First-principles data

1. TiNiSi-type LaPtSn (space group Pnma): r2SCAN net moment 0.00 μB per atom
2. CsCrCl3 (space group Cmcm): r²SCAN+U+rVV10 energy of formation -1.79 eV per atom
3. BiLiRb<sub>2</sub>Br<sub>6</sub> (space group Fm-3m): r²SCAN+rVV10 density 4.34 g/cm³, energy above competing phases 31 meV/atom, cohesive energy 2.96 eV/atom
4. ScMg5Au4 (space group R-3m): r2SCAN density 8.55 g/cm³, energy above competing phases 21 meV/atom, cohesive energy 3.23 eV/atom, states at Fermi level 0.37 per eV per atom
5. tin dichloride difluoride (SnCl<sub>2</sub>F<sub>2</sub>) (space group Cmce): r2SCAN volume 23.8 Å³ per atom
6. Mn<sub>5</sub>Ge<sub>3</sub>N (space group P6<sub>3</sub>/mcm): r2SCAN density 7.13 g/cm³, energy above competing phases 62 meV/atom, cohesive energy 3.85 eV/atom, states at Fermi level 0.37 per eV per atom
7. dolomite-type barium titanium borate (space group R-3), start: r²SCAN: G0W0@r²SCAN least direct gap by G0W0 from r2SCAN 4.97 eV, excess of the least direct gap over the band gap by G0W0 from r2SCAN 0.00 eV
8. MgPtGa2 (space group Cmcm): r2SCAN energy of formation -0.64 eV per atom
9. orthorhombic AcYO2Cl2 (space group #51): r2SCAN net moment 0.00 μB per atom
10. RhAsTe (space group P213): r²SCAN+rVV10 energy given off on taking up O2 3.25 eV per molecule, mass that the first step takes up as O2 5.9 %
11. Sn<sub>2</sub>CaF<sub>6</sub> (space group Ibam): PBE calculated band gap 4.14 eV
12. C15 lanthanum dialuminide: r2SCAN density 4.76 g/cm³, energy above competing phases -65 meV/atom, cohesive energy 4.25 eV/atom, states at Fermi level 0.62 per eV per atom [experimental value: density 4.74 g/cm³ (X-ray density)]